Relaxed structures from a DFT study of Ga on As's site near the interface of HfO2 on GaAs(110)

They can include metastable forms and reference structures, such as a clean host or a free molecule. Learned potentials proposed many of the starting structures, and made any amorphous part.

A periodic cell (As47Ga49H4Hf39O78, charge +1, net moment 1 μB), relaxed in r2SCAN:
217
Lattice="11.3358 0 0 0 12.0234 0 -0.0142 0.5917 27.5038" pbc="T T T"
Ga 8.201 2.307 0.112
As 1.251 0.148 0.3
As 6.886 4.409 0.28
Ga 2.835 2.089 0.446
As 1.317 4.075 0.432
Ga 8.681 10.422 0.485
Ga 8.485 6.204 0.62
As 7.326 8.364 0.634
Ga 2.657 10.191 0.572
As 1.291 8.119 0.718
Ga 2.62 6.062 0.798
Ga 5.833 0.234 2.208
As 9.806 2.219 2.193
Ga 0.012 0.276 2.401
As 4.284 2.163 2.437
Ga 5.647 4.215 2.418
As 4.301 10.289 2.37
Ga 11.293 4.131 2.454
As 4.319 6.256 2.48
Ga 5.694 8.292 2.495
As 9.937 6.187 2.55
As 9.952 10.301 2.554
Ga 11.242 8.248 2.695
Ga 8.501 2.2 4.302
As 7.064 0.22 4.363
As 1.413 0.262 4.437
As 1.449 4.207 4.4
As 7.073 4.191 4.423
Ga 2.844 6.24 4.448
Ga 2.856 10.297 4.401
Ga 2.898 2.212 4.47
Ga 8.458 6.204 4.493
As 7.1 8.253 4.487
Ga 8.488 10.277 4.506
As 1.454 8.262 4.552
As 9.911 2.231 6.338
Ga 5.689 0.252 6.402
Ga 0.002 4.221 6.382
As 4.302 6.24 6.407
As 4.249 10.28 6.424
Ga -0.002 0.237 6.468
As 4.251 2.226 6.514
Ga 5.68 4.209 6.454
As 9.911 6.23 6.454
Ga 11.327 8.244 6.526
Ga 5.66 8.279 6.46
As 9.912 10.25 6.507
As 7.108 0.275 8.418
Ga 8.569 2.283 8.398
As 1.435 4.242 8.354
Ga 2.885 6.213 8.369
Ga 8.447 6.26 8.422
Ga 2.805 10.245 8.416
As 1.402 0.224 8.504
Ga 2.816 2.223 8.522
As 7.068 4.231 8.488
As 1.438 8.207 8.492
As 7.034 8.266 8.491
Ga 8.493 10.267 8.52
As 10.126 2.397 10.361
As 9.865 6.295 10.39
As 4.184 10.25 10.431
Ga 5.635 12.237 10.391
Ga 5.573 4.186 10.47
Ga 0.211 4.513 10.457
As 4.138 6.172 10.47
Ga 5.551 8.226 10.472
Ga 0.003 8.264 10.497
As 9.996 10.279 10.503
Ga 0.064 0.304 10.587
As 4.167 2.201 10.602
Ga 2.045 5.755 11.787
Ga 8.519 2.263 12.154
As 7.306 12.151 12.197
Ga 8.346 6.195 12.282
As 7.039 4.149 12.472
As 1.443 8.104 12.503
As 6.972 8.194 12.46
Ga 8.585 10.087 12.482
Ga 2.793 10.215 12.458
As 1.476 0.282 12.701
Ga 3.064 2.22 12.875
Ga 2.656 4.59 13.884
As 9.992 2.212 14.127
Ga 5.973 11.804 14.112
As 9.546 6.393 14.375
Ga 11.219 8.227 14.37
As 4.185 10.119 14.402
Ga 5.603 8.099 14.518
Ga 11.225 12.172 14.625
As 4.673 1.793 14.686
Ga 5.95 3.907 14.702
As 9.828 10.182 14.688
Ga 10.777 4.416 14.847
As 4.505 5.861 15.031
H 8.935 2.166 15.214
O 1.216 4.932 15.206
O 6.879 11.284 15.656
H 6.514 8.275 15.778
O 7.31 3.806 16.228
O 0.404 7.951 16.292
O 0.132 0.738 16.518
Hf 4.246 11.813 16.612
O 10.013 4.128 16.68
Hf 8.43 5.492 16.693
Hf 1.616 6.24 16.755
O 8.655 7.902 17.22
Hf 10.248 9.066 17.322
O 6.583 6.138 17.417
O 5.869 0.762 17.511
O 3.066 1.124 17.493
Hf 10.538 2.373 17.547
O 3.153 7.393 17.532
O 2.624 10.669 17.473
Hf 7.043 10.967 17.549
O 2.876 4.81 17.618
O 5.135 10.209 17.574
Hf 6.774 2.513 17.768
O 5.07 3.634 17.826
O 9.048 10.712 17.83
O 8.687 1.667 17.914
Hf 4.635 5.821 17.897
O 0.433 5.679 18.121
Hf 1.284 12.141 18.111
O 1.136 2.516 18.212
Hf 3.186 2.967 18.419
Hf 3.59 9.165 18.461
O 8.791 5.793 18.637
O 0.111 10.397 18.651
Hf 7.344 7.448 18.796
O 5.158 7.573 19.128
O 10.538 7.956 19.087
O 10.909 0.985 19.166
O 7.118 9.385 19.175
O 7.246 11.825 19.509
Hf 9.299 11.89 19.54
O 7.114 3.157 19.692
O 10.442 3.566 19.651
Hf 10.59 5.938 19.651
O 2.095 9.022 19.881
O 1.955 0.707 19.996
O 4.362 2.115 20.047
O 4.963 5.15 19.965
O 2.273 3.765 20.085
O 4.191 10.322 20.161
Hf 0.71 2.453 20.44
Hf 0.097 9.187 20.382
Hf 6.223 10.474 20.679
O 7.275 7.001 20.777
Hf 8.768 3.455 20.903
O 8.941 1.336 20.987
Hf 5.514 3.441 21.01
O 9.992 10.627 20.994
O 0.652 6.412 21.08
O 9.371 5.364 21.198
Hf 5.251 6.755 21.193
Hf 3.468 0.621 21.278
O 3.302 7.066 21.438
Hf 2.256 5.183 21.59
O 5.405 12.105 21.604
O 10.021 8.099 21.708
Hf 3.103 9.163 21.733
O 5.294 8.824 21.828
O 0.18 1.313 22.089
O 0.867 3.734 22.127
O 7.198 4.384 22.077
O 1.109 8.963 22.235
O 4.097 4.301 22.274
O 7.488 10.796 22.321
O 2.891 1.91 22.609
Hf 8.167 6.324 22.57
O 3.051 11.063 22.559
O 5.93 2.322 22.741
O 9.315 3.057 22.837
Hf 9.203 9.623 22.778
Hf 9.685 0.959 22.872
O 5.886 6.528 23.135
Hf 0.198 7.287 23.092
O 1.784 5.934 23.401
O 7.751 8.297 23.36
Hf 6.25 12.284 23.409
O 9.976 6.096 23.605
Hf 0.946 2.462 23.764
O 10.049 11.195 23.778
Hf 5.791 8.655 23.879
O 3.518 8.818 23.916
O 7.914 1.149 24.026
Hf 4.221 3.068 24.001
Hf 7.599 3.208 24.007
O 10.257 8.64 24.209
O 5.515 10.611 24.28
O 4.59 0.966 24.493
O 7.807 5.353 24.459
O 10.71 1.497 24.62
Hf 3.401 11.4 24.559
O 1.72 12.482 24.663
O 4.01 5.069 24.806
O 2.419 3.248 24.863
O 0.175 4.267 24.891
O 5.928 3.558 25.024
Hf 5.825 5.709 25.196
O 0.874 7.311 25.182
Hf 2.032 5.288 25.311
O 0.963 9.918 25.33
Hf 9.804 5.125 25.371
Hf 11.31 11.71 25.412
O 5.678 7.647 25.537
Hf 2.551 8.566 25.663
O 8.806 3.402 25.77
Hf 10.728 8.614 26.116
O 3.423 10.337 26.305
O 3.113 6.805 26.422
O 9.729 6.819 26.561
O 10.009 10.479 26.6
H 3.891 2.664 26.803
H 6.407 8.946 26.946
As 7.019 0.748 27.5

A periodic cell (As47Ga49H4Hf39O78, charge -2), relaxed in r2SCAN:
217
Lattice="11.3358 0 0 0 12.0234 0 -0.0142 0.5917 27.5038" pbc="T T T"
Ga 8.216 2.284 0.1
As 1.25 0.116 0.302
As 6.896 4.385 0.28
Ga 2.837 2.057 0.436
As 1.326 4.05 0.418
Ga 8.699 10.386 0.484
Ga 8.504 6.172 0.628
As 7.341 8.33 0.648
Ga 2.659 10.162 0.575
As 1.286 8.09 0.712
Ga 2.627 6.04 0.794
Ga 5.852 0.189 2.201
As 9.813 2.181 2.196
Ga 0.022 0.235 2.409
As 4.302 2.121 2.417
Ga 5.667 4.178 2.418
As 4.309 10.245 2.372
Ga 11.314 4.088 2.45
As 4.319 6.209 2.501
Ga 5.702 8.243 2.507
As 9.949 6.14 2.561
As 9.963 10.254 2.556
Ga 11.257 8.2 2.703
Ga 8.521 2.154 4.324
As 1.431 0.212 4.431
As 7.08 0.165 4.351
As 1.466 4.148 4.393
As 7.079 4.145 4.428
Ga 2.864 10.235 4.415
Ga 2.925 2.158 4.456
Ga 2.863 6.179 4.501
Ga 8.477 6.152 4.52
As 7.102 8.194 4.499
Ga 8.503 10.217 4.517
As 1.467 8.199 4.559
Ga 5.683 0.16 6.379
As 9.925 2.175 6.358
Ga 0.043 4.163 6.398
As 4.241 10.199 6.439
Ga 0.024 0.186 6.474
As 4.271 2.158 6.487
Ga 5.683 4.16 6.466
As 4.274 6.172 6.503
As 9.936 6.164 6.478
Ga 5.665 8.197 6.489
As 9.958 10.186 6.49
Ga 0.023 8.174 6.553
As 7.123 12.15 8.35
Ga 8.504 2.157 8.396
As 1.436 4.171 8.38
Ga 2.845 2.166 8.509
As 7.085 4.165 8.467
Ga 2.87 6.153 8.545
Ga 8.499 6.18 8.487
As 1.449 8.156 8.534
As 7.087 8.194 8.474
Ga 2.825 10.196 8.478
Ga 8.556 10.162 8.514
As 1.408 12.196 8.505
As 9.974 2.204 10.348
Ga 5.681 12.168 10.328
Ga 0.115 4.18 10.449
As 4.249 2.107 10.511
Ga 5.598 4.161 10.459
As 9.923 6.14 10.456
Ga 5.619 8.193 10.457
As 10.012 10.139 10.517
As 4.196 10.197 10.492
As 4.228 6.188 10.593
Ga 0.053 8.102 10.573
Ga 0.017 12.209 10.575
As 7.293 12.174 12.189
Ga 8.534 2.271 12.304
Ga 1.529 4.043 12.345
As 7.033 4.173 12.44
Ga 8.385 6.201 12.375
As 7.015 8.214 12.452
Ga 8.561 10.103 12.494
Ga 2.703 10.167 12.525
Ga 2.886 2.135 12.638
As 1.473 8.069 12.603
As 1.381 12.194 12.651
Ga 2.877 5.99 12.799
Ga 5.708 12.067 13.926
Ga 0.039 4.603 14.101
As 9.812 2.283 14.446
Ga 11.156 8.205 14.407
As 4.166 10.217 14.425
Ga 5.71 4.151 14.535
As 9.621 6.273 14.458
Ga 5.703 8.258 14.547
As 4.404 2.012 14.574
Ga 11.072 12.231 14.559
As 9.77 10.184 14.683
As 4.384 6.194 14.851
H 8.561 1.766 15.178
O 1.175 5.255 15.406
O 6.535 11.652 15.59
H 6.67 8.562 15.738
O 7.044 4.136 15.97
O 0.409 8.082 16.329
O 0.106 0.678 16.501
Hf 4.381 11.977 16.586
Hf 8.342 5.609 16.737
Hf 1.544 6.347 16.868
O 8.67 7.939 17.248
Hf 10.243 9.106 17.321
O 9.044 3.81 17.367
O 6.559 6.323 17.441
Hf 7.228 11.605 17.383
O 3.103 1.228 17.476
O 5.886 1.202 17.459
Hf 10.399 2.318 17.516
O 2.743 10.79 17.471
Hf 6.949 2.88 17.617
O 3.24 7.55 17.628
O 8.558 1.3 17.744
O 2.881 4.964 17.718
O 5.102 3.799 17.841
O 5.386 10.534 17.781
O 8.982 10.679 17.835
Hf 4.635 5.986 17.93
O 0.209 5.552 18.043
Hf 1.313 12.226 18.044
O 1.078 2.518 18.161
Hf 3.215 3.069 18.366
Hf 3.72 9.348 18.465
O 0.074 10.478 18.683
O 8.728 5.98 18.76
Hf 7.433 7.593 18.919
O 10.83 1.009 19.11
O 10.668 7.974 19.055
O 5.279 7.786 19.223
O 7.257 11.825 19.508
Hf 9.338 11.775 19.568
O 7.16 3.253 19.662
O 10.449 3.563 19.732
Hf 10.551 5.952 19.65
O 2.156 9.113 19.861
O 7.679 9.292 19.904
O 1.936 0.716 19.982
O 4.348 2.169 20.045
O 2.259 3.777 20.045
O 4.911 5.249 19.972
O 4.203 10.416 20.217
Hf 0.712 2.455 20.404
Hf 0.161 9.214 20.362
Hf 6.285 10.515 20.644
O 7.247 6.847 20.829
Hf 8.788 3.441 20.92
O 8.938 1.307 20.968
Hf 5.532 3.49 20.952
O 0.672 6.4 21.058
O 10.116 10.662 21.078
Hf 3.494 0.617 21.231
Hf 5.255 6.827 21.224
O 9.397 5.339 21.252
O 3.285 7.096 21.449
Hf 2.278 5.186 21.554
O 5.423 12.134 21.628
O 10.054 8.085 21.674
Hf 3.123 9.193 21.728
O 5.283 8.857 21.872
O 0.169 1.312 22.071
O 0.915 3.72 22.119
O 7.214 4.362 22.123
O 1.14 8.952 22.232
O 4.105 4.293 22.251
O 7.533 10.885 22.35
O 2.904 1.879 22.599
Hf 8.165 6.293 22.581
O 3.054 11.083 22.568
O 5.937 2.339 22.717
Hf 9.196 9.612 22.725
Hf 9.675 0.925 22.847
O 9.329 3.024 22.854
Hf 0.203 7.274 23.048
O 5.864 6.531 23.169
O 7.742 8.3 23.335
O 1.788 5.922 23.38
Hf 6.264 12.295 23.411
O 9.989 6.093 23.625
Hf 0.958 2.434 23.731
O 10.037 11.171 23.791
Hf 5.799 8.667 23.9
O 3.53 8.843 23.94
O 7.921 1.162 24.044
Hf 4.229 3.058 23.961
Hf 7.595 3.205 23.992
O 10.25 8.632 24.176
O 5.538 10.62 24.304
O 4.595 0.974 24.504
O 7.81 5.347 24.483
O 10.721 1.473 24.605
Hf 3.419 11.401 24.554
O 1.723 12.459 24.668
O 2.428 3.234 24.839
O 4.009 5.061 24.788
O 0.184 4.247 24.884
O 5.925 3.553 25.02
Hf 5.82 5.705 25.186
O 0.879 7.301 25.163
Hf 2.033 5.271 25.28
O 0.959 9.897 25.327
Hf 9.818 5.108 25.37
Hf 11.303 11.695 25.391
O 5.688 7.642 25.558
Hf 2.549 8.558 25.66
O 8.818 3.391 25.781
Hf 10.728 8.595 26.075
O 3.418 10.331 26.31
O 3.112 6.79 26.417
O 9.74 6.802 26.564
O 10.009 10.453 26.595
H 3.88 2.625 26.787
H 6.427 8.893 26.955
As 7.041 0.715 27.495

A periodic cell (As47Ga49H4Hf39O78, charge -1, net moment 1 μB), relaxed in r2SCAN:
217
Lattice="11.3358 0 0 0 12.0234 0 -0.0142 0.5917 27.5038" pbc="T T T"
Ga 8.212 2.273 0.102
As 1.253 0.104 0.305
As 6.896 4.375 0.279
Ga 2.841 2.045 0.434
As 1.331 4.037 0.419
Ga 8.698 10.375 0.49
Ga 8.505 6.16 0.631
Ga 2.663 10.152 0.578
As 1.291 8.078 0.714
As 7.343 8.317 0.651
Ga 2.63 6.027 0.794
Ga 5.853 0.173 2.201
As 9.817 2.166 2.193
Ga 0.024 0.22 2.409
As 4.304 2.106 2.415
Ga 11.316 4.073 2.45
Ga 5.668 4.163 2.416
As 4.313 10.229 2.375
As 4.322 6.195 2.498
Ga 5.704 8.227 2.508
As 9.955 6.126 2.561
As 9.966 10.239 2.56
Ga 11.26 8.187 2.706
Ga 8.521 2.135 4.313
As 7.084 0.146 4.351
As 1.434 0.192 4.433
As 1.469 4.13 4.396
As 7.086 4.128 4.421
Ga 2.869 10.217 4.415
Ga 2.927 2.139 4.451
Ga 8.482 6.135 4.516
Ga 2.865 6.161 4.492
As 7.107 8.176 4.501
Ga 8.505 10.197 4.517
As 1.473 8.182 4.562
As 9.927 2.152 6.348
Ga 5.689 0.138 6.379
Ga 0.038 4.141 6.394
As 4.25 10.176 6.441
Ga 0.021 0.16 6.468
As 4.281 2.139 6.479
Ga 5.692 4.144 6.454
As 9.943 6.147 6.475
As 4.281 6.15 6.488
Ga 5.672 8.172 6.487
As 9.957 10.158 6.497
Ga 0.033 8.154 6.556
Ga 8.505 2.143 8.373
As 1.45 4.159 8.372
As 7.138 12.124 8.352
Ga 2.848 2.145 8.485
As 7.092 4.148 8.461
Ga 2.911 6.131 8.544
Ga 8.502 6.161 8.472
As 1.467 8.127 8.535
As 7.072 8.161 8.493
Ga 8.558 10.125 8.521
Ga 2.829 10.175 8.471
As 1.417 12.175 8.496
As 9.978 2.169 10.334
Ga 5.703 12.135 10.326
Ga 0.081 4.151 10.402
Ga 5.584 4.192 10.431
As 4.294 2.092 10.462
As 9.927 6.129 10.457
Ga 5.555 8.101 10.458
As 10.034 10.113 10.526
As 4.208 10.167 10.483
Ga 0.082 8.07 10.575
Ga 0.038 12.182 10.561
As 4.112 6.119 10.665
As 7.301 12.183 12.203
Ga 8.545 2.278 12.288
Ga 1.594 4.086 12.272
As 7.042 4.175 12.417
Ga 8.38 6.207 12.367
As 7.015 8.221 12.42
Ga 8.568 10.112 12.483
Ga 2.745 10.164 12.516
Ga 2.977 2.132 12.558
As 1.411 12.218 12.644
As 1.46 8.069 12.662
Ga 2.65 5.964 13.479
Ga 5.704 12.085 13.933
Ga -0.002 4.749 14.015
As 10.038 2.412 14.306
Ga 11.129 8.319 14.42
As 4.177 10.222 14.433
Ga 5.77 4.12 14.526
As 9.601 6.36 14.469
Ga 5.771 8.322 14.534
As 4.39 2.041 14.567
Ga 11.117 12.26 14.574
As 9.718 10.275 14.706
As 4.566 6.208 14.986
O 1.359 5.586 15.139
H 8.882 2.215 15.292
O 6.511 11.69 15.604
H 6.736 8.611 15.727
O 7.075 4.11 15.969
O 0.408 8.147 16.33
O 0.085 0.693 16.51
Hf 4.378 11.975 16.607
Hf 8.358 5.613 16.76
Hf 1.536 6.416 16.861
O 8.667 7.941 17.257
O 9.058 3.82 17.372
Hf 10.236 9.116 17.354
Hf 7.232 11.623 17.391
O 3.084 1.233 17.467
O 5.858 1.208 17.484
O 6.568 6.292 17.463
O 2.737 10.792 17.481
Hf 10.388 2.319 17.562
Hf 6.931 2.882 17.627
O 3.178 7.545 17.646
O 8.527 1.318 17.696
O 2.841 4.962 17.651
O 5.077 3.811 17.826
O 5.378 10.538 17.784
O 8.981 10.693 17.847
O 0.132 5.543 17.889
Hf 4.622 5.976 17.911
Hf 1.302 12.221 18.052
O 1.068 2.509 18.167
Hf 3.195 3.075 18.357
Hf 3.714 9.348 18.483
O 0.064 10.468 18.702
O 8.735 5.988 18.771
Hf 7.422 7.593 18.928
O 10.695 7.942 19.043
O 10.808 0.997 19.12
O 5.263 7.786 19.197
O 7.256 11.83 19.509
Hf 10.57 5.899 19.608
Hf 9.333 11.749 19.606
O 7.156 3.251 19.662
O 10.448 3.55 19.707
O 2.155 9.112 19.87
O 7.68 9.299 19.896
O 1.927 0.714 19.981
O 4.33 2.177 20.035
O 2.237 3.796 20.026
O 4.902 5.243 19.969
O 4.2 10.418 20.22
Hf 0.714 2.445 20.421
Hf 0.161 9.181 20.376
Hf 6.282 10.515 20.65
O 7.237 6.847 20.825
Hf 8.783 3.439 20.929
O 8.937 1.301 20.975
Hf 5.521 3.484 20.952
O 0.67 6.391 21.018
O 10.123 10.641 21.094
Hf 3.491 0.612 21.231
O 9.405 5.338 21.224
Hf 5.246 6.814 21.228
O 3.279 7.092 21.449
Hf 2.273 5.186 21.554
O 5.422 12.14 21.622
O 10.05 8.078 21.683
Hf 3.122 9.19 21.741
O 5.282 8.851 21.863
O 0.162 1.307 22.078
O 0.909 3.713 22.113
O 7.219 4.363 22.115
O 4.099 4.292 22.246
O 1.14 8.934 22.238
O 7.532 10.883 22.347
O 2.898 1.879 22.589
Hf 8.167 6.29 22.573
O 3.05 11.083 22.57
O 5.932 2.343 22.714
Hf 9.194 9.604 22.741
Hf 9.668 0.922 22.865
O 9.327 3.025 22.856
Hf 0.194 7.264 23.057
O 5.858 6.526 23.165
O 7.737 8.291 23.332
O 1.773 5.912 23.374
Hf 6.258 12.296 23.412
O 9.985 6.075 23.615
Hf 0.95 2.432 23.741
O 10.029 11.167 23.803
Hf 5.794 8.662 23.898
O 3.529 8.835 23.936
O 7.913 1.163 24.047
Hf 4.224 3.058 23.961
Hf 7.59 3.207 23.997
O 10.25 8.619 24.184
O 5.532 10.617 24.294
O 4.591 0.974 24.5
O 7.803 5.348 24.478
O 10.715 1.469 24.613
Hf 3.414 11.402 24.558
O 1.718 12.459 24.667
O 2.424 3.231 24.838
O 4.003 5.06 24.78
O 0.179 4.24 24.884
O 5.919 3.551 25.02
Hf 5.814 5.703 25.19
O 0.88 7.293 25.162
Hf 2.029 5.269 25.282
O 0.958 9.892 25.328
Hf 9.812 5.101 25.37
Hf 11.303 11.688 25.401
O 5.684 7.641 25.555
Hf 2.549 8.552 25.663
O 8.811 3.387 25.777
Hf 10.73 8.587 26.087
O 3.42 10.325 26.308
O 3.112 6.783 26.414
O 9.741 6.793 26.564
O 10.012 10.443 26.602
H 3.881 2.612 26.782
H 6.428 8.88 26.959
As 7.04 0.701 27.496

A periodic cell (As47Ga49H4Hf39O78, charge -1, net moment 1 μB), relaxed in r2SCAN:
217
Lattice="11.3358 0 0 0 12.0234 0 -0.0142 0.5917 27.5038" pbc="T T T"
Ga 8.209 2.283 0.108
As 1.247 0.115 0.31
As 6.891 4.383 0.287
Ga 2.833 2.055 0.441
As 1.324 4.048 0.43
Ga 8.692 10.384 0.491
Ga 8.499 6.171 0.635
Ga 2.656 10.161 0.582
As 1.285 8.089 0.721
As 7.335 8.328 0.658
Ga 2.623 6.038 0.805
Ga 5.847 0.186 2.203
As 9.81 2.179 2.198
Ga 0.016 0.232 2.412
As 4.298 2.118 2.42
Ga 5.66 4.176 2.421
As 4.307 10.242 2.378
Ga 11.308 4.087 2.458
As 4.316 6.207 2.512
Ga 5.697 8.239 2.514
As 9.946 6.139 2.567
As 9.958 10.251 2.564
Ga 11.252 8.198 2.708
Ga 8.514 2.151 4.315
As 1.427 0.207 4.435
As 7.077 0.161 4.353
As 1.462 4.145 4.404
As 7.076 4.143 4.429
Ga 2.86 10.232 4.413
Ga 2.919 2.154 4.452
Ga 8.473 6.149 4.52
Ga 2.856 6.177 4.506
As 7.098 8.189 4.508
Ga 8.497 10.212 4.52
As 1.464 8.197 4.562
As 9.922 2.17 6.347
Ga 5.677 0.153 6.374
Ga 0.034 4.159 6.402
As 4.239 10.193 6.437
Ga 0.017 0.179 6.47
As 4.271 2.155 6.48
Ga 5.679 4.159 6.46
As 4.268 6.167 6.512
As 9.936 6.163 6.478
Ga 5.661 8.191 6.493
As 9.953 10.178 6.496
Ga 0.022 8.172 6.55
As 7.123 12.14 8.345
Ga 8.49 2.153 8.361
As 1.431 4.164 8.396
Ga 2.845 2.16 8.488
As 7.086 4.167 8.46
Ga 2.857 6.153 8.545
Ga 8.502 6.178 8.48
As 1.448 8.159 8.536
As 7.077 8.185 8.487
Ga 2.825 10.197 8.467
Ga 8.555 10.154 8.516
As 1.408 12.194 8.5
As 9.944 2.166 10.32
Ga 5.703 12.157 10.327
Ga 0.051 4.13 10.427
As 4.284 2.107 10.467
Ga 5.619 4.165 10.454
As 9.925 6.138 10.457
Ga 5.61 8.198 10.472
As 10.015 10.135 10.524
As 4.197 10.204 10.483
As 4.212 6.17 10.605
Ga 0.057 8.1 10.568
Ga 0.026 12.199 10.565
As 7.292 12.185 12.206
Ga 8.53 2.276 12.287
Ga 1.55 4.101 12.296
As 7.042 4.184 12.441
Ga 8.38 6.22 12.362
As 7.019 8.235 12.454
Ga 8.573 10.123 12.503
Ga 2.73 10.201 12.518
Ga 2.964 2.166 12.562
As 1.47 8.094 12.612
As 1.401 12.251 12.644
Ga 2.94 6.059 12.868
Ga 5.697 12.091 13.936
Ga 0.023 4.721 14.062
As 10.031 2.416 14.264
As 9.607 6.341 14.449
Ga 11.163 8.261 14.423
As 4.166 10.233 14.431
Ga 5.726 4.154 14.536
Ga 5.712 8.286 14.545
As 4.383 2.046 14.566
Ga 11.12 12.284 14.59
As 9.783 10.252 14.694
As 4.412 6.206 14.871
H 8.896 2.276 15.277
O 1.171 5.222 15.412
O 6.521 11.688 15.599
H 6.674 8.572 15.742
O 7.049 4.145 15.97
O 0.402 8.084 16.333
O 0.084 0.739 16.519
Hf 4.375 11.982 16.607
Hf 8.34 5.638 16.748
Hf 1.539 6.335 16.87
O 8.666 7.95 17.249
O 9.059 3.844 17.348
Hf 10.243 9.117 17.339
O 6.55 6.332 17.446
Hf 7.232 11.637 17.39
O 3.091 1.239 17.476
O 5.867 1.223 17.471
O 2.735 10.801 17.481
Hf 10.395 2.356 17.608
Hf 6.936 2.898 17.626
O 3.229 7.551 17.637
O 8.539 1.335 17.717
O 2.874 4.97 17.729
O 5.093 3.816 17.844
O 5.378 10.549 17.782
O 8.981 10.698 17.836
O 0.201 5.553 18.048
Hf 4.631 5.992 17.962
Hf 1.302 12.238 18.057
O 1.083 2.514 18.199
Hf 3.213 3.073 18.383
Hf 3.712 9.352 18.476
O 0.069 10.476 18.691
O 8.722 5.996 18.764
Hf 7.425 7.608 18.933
O 10.817 0.994 19.135
O 10.662 7.978 19.061
O 5.276 7.798 19.23
O 7.252 11.833 19.508
Hf 9.33 11.754 19.6
O 7.158 3.26 19.667
O 10.43 3.522 19.704
Hf 10.546 5.967 19.657
O 2.155 9.116 19.87
O 7.692 9.309 19.907
O 1.932 0.712 19.992
O 4.347 2.175 20.048
O 4.915 5.258 19.979
O 2.257 3.782 20.061
O 4.204 10.416 20.224
Hf 0.718 2.45 20.434
Hf 0.165 9.208 20.377
Hf 6.282 10.519 20.654
O 7.248 6.856 20.837
Hf 8.782 3.432 20.934
O 8.93 1.296 20.983
Hf 5.529 3.492 20.966
O 0.672 6.409 21.058
O 10.124 10.653 21.096
Hf 3.493 0.619 21.242
O 9.402 5.326 21.248
Hf 5.255 6.828 21.246
O 3.284 7.098 21.455
Hf 2.271 5.193 21.565
O 5.424 12.138 21.631
O 10.049 8.078 21.684
Hf 3.124 9.196 21.742
O 5.285 8.86 21.88
O 0.162 1.311 22.089
O 0.898 3.725 22.125
O 7.215 4.365 22.128
O 1.14 8.951 22.242
O 4.106 4.303 22.255
O 7.533 10.886 22.355
O 2.895 1.89 22.596
Hf 8.169 6.292 22.587
O 3.054 11.088 22.577
O 5.933 2.343 22.721
Hf 9.194 9.607 22.741
Hf 9.667 0.922 22.868
O 9.325 3.022 22.864
Hf 0.201 7.275 23.064
O 5.864 6.532 23.18
O 7.74 8.297 23.345
O 1.782 5.92 23.39
Hf 6.259 12.298 23.42
O 9.988 6.086 23.628
Hf 0.945 2.441 23.749
O 10.03 11.168 23.807
Hf 5.798 8.671 23.913
O 3.529 8.843 23.946
Hf 4.224 3.063 23.968
Hf 7.592 3.208 24.007
O 7.914 1.164 24.057
O 10.251 8.628 24.187
O 5.535 10.624 24.312
O 4.588 0.979 24.505
O 7.807 5.35 24.49
O 10.713 1.473 24.621
Hf 3.412 11.406 24.565
O 1.718 12.464 24.676
O 2.423 3.237 24.845
O 4.005 5.064 24.794
O 0.18 4.246 24.895
O 5.919 3.555 25.026
Hf 5.816 5.707 25.2
O 0.879 7.3 25.173
Hf 2.03 5.274 25.293
O 0.958 9.897 25.336
Hf 9.813 5.109 25.381
Hf 11.301 11.694 25.405
O 5.681 7.645 25.568
Hf 2.55 8.558 25.67
O 8.813 3.393 25.789
Hf 10.728 8.595 26.09
O 3.417 10.331 26.318
O 3.11 6.79 26.428
O 9.737 6.803 26.573
O 10.007 10.45 26.607
H 3.875 2.625 26.79
H 6.418 8.889 26.968
As 7.036 0.712 27.5
